{"compound": "ordered Sn1.5Ge0.5SiN4", "space_group": "Pm", "system": "+1% (100) biaxial strain", "method": "MACE-MPA-0 (machine-learned potential)", "strain energy Es [meV per atom]": 1.807, "mean in-plane stress σ∥ (positive = tensile) [GPa]": 2.107}
{"compound": "WMoIrAg", "space_group": "Pmm2", "system": "uniaxial strain ∥ [100]: -1.6%", "method": "PET-OMat-S (machine-learned potential)", "strain energy Es [meV per atom]": 4.266, "uniaxial normal stress (compression negative) [GPa]": -5.621}
{"compound": "stishovite (SiO2)", "space_group": "P42/mnm", "system": "+3.6% shear strain between [001] and [100]", "method": "DFT-PBE", "strain energy Es [meV per atom]": 7.459, "stress in shear [GPa]": 8.226}
{"compound": "β-silicon nitride", "system": "-1.6% (10-10) biaxial strain", "method": "MACE-MPA-0 (machine-learned potential)", "strain energy Es [meV per atom]": 8.310, "mean in-plane stress σ∥ (positive = tensile) [GPa]": -8.044}
{"compound": "GeBi2Sb2Te7", "space_group": "P3m1", "system": "+3% biaxial strain parallel to (0001), zero out-of-plane strain", "method": "DFT (LDA)", "strain energy Es [meV per atom]": 16.94, "mean in-plane stress σ∥ (positive = tensile) [GPa]": 2.899}
{"compound": "anti-CdI2-type dititanium oxide", "space_group": "P-3m1", "system": "+1.5% (0001) biaxial strain", "method": "PET-MAD-S 1.6 (machine-learned potential)", "strain energy Es [meV per atom]": 5.322, "mean in-plane stress σ∥ (positive = tensile) [GPa]": 4.534}
{"compound": "Zn2SSe", "space_group": "P3m1", "system": "+1.5% uniaxial strain along [11-20]", "method": "PBEsol+D3(BJ)", "strain energy Es [meV per atom]": 1.033, "uniaxial normal stress (compression negative) [GPa]": 1.046}
{"compound": "silver aluminate", "space_group": "P63/mmc", "system": "+1% (0001) biaxial strain", "method": "PBE+D3(BJ)", "strain energy Es [meV per atom]": 2.492, "mean in-plane stress σ∥ (positive = tensile) [GPa]": 3.428}
{"compound": "Cs2Sn2Br3I3", "space_group": "Pmmm", "system": "+1.5% biaxial strain in the (001) plane", "method": "MACE-MPA-0+D3(BJ) (machine-learned potential)", "strain energy Es [meV per atom]": 3.067, "mean in-plane stress σ∥ (positive = tensile) [GPa]": 0.729}
{"compound": "In6WO12", "space_group": "R-3", "system": "+3% (0001) biaxial strain", "method": "PET-OMat-S+D3(BJ) (machine-learned potential)", "strain energy Es [meV per atom]": 15.60, "mean in-plane stress σ∥ (positive = tensile) [GPa]": 6.235}
{"compound": "MgZn2O3", "space_group": "Cm", "system": "+1.6% biaxial strain parallel to (001), zero out-of-plane strain", "method": "PET-OMat-S (machine-learned potential)", "strain energy Es [meV per atom]": 5.575, "mean in-plane stress σ∥ (positive = tensile) [GPa]": 4.366}
{"compound": "ZnInAlO4", "space_group": "Imma", "system": "under +2.25% shear between [100] and [001]", "method": "DFT-r2SCAN", "strain energy Es [meV per atom]": 1.876, "stress in shear [GPa]": 2.419}
{"compound": "bismuth sodium titanate", "space_group": "C2/m", "system": "-1% (100) biaxial strain", "method": "DFT-r2SCAN", "strain energy Es [meV per atom]": 1.630, "mean in-plane stress σ∥ (positive = tensile) [GPa]": -1.537}
{"compound": "α-lead(II) fluoride", "system": "+2.4% (001) biaxial strain", "method": "PET-OMAD-S (machine-learned potential)", "strain energy Es [meV per atom]": 4.141, "mean in-plane stress σ∥ (positive = tensile) [GPa]": 1.689}
{"compound": "ordered Cd0.8Hg0.2S", "space_group": "P3m1", "system": "uniaxial strain ∥ [0001]: -1.6%", "method": "Stillinger-Weber (force field)", "strain energy Es [meV per atom]": 2.098, "uniaxial normal stress (compression negative) [GPa]": -1.683}
{"compound": "ordered SrHf0.5Ti0.5O3", "space_group": "Fm-3m", "system": "+1.6% (111) biaxial strain", "method": "MACE-MPA-0 (machine-learned potential)", "strain energy Es [meV per atom]": 6.540, "mean in-plane stress σ∥ (positive = tensile) [GPa]": 4.904}